Computed values

PBEsol on r2SCAN+rVV10 geometries predicts that an isolated slab with 8 metal-atom layers built from bulk ferroelectric Pca21 HfO2 in the (111) orientation (bulk P along [001], 4 surface oxygen per face per 45 Å² cell replaced, each by 2 fluorine atoms) (remark: not checked against measurements) has a vacuum level at the polarization's positive face minus that at its negative face of -1.75 eV.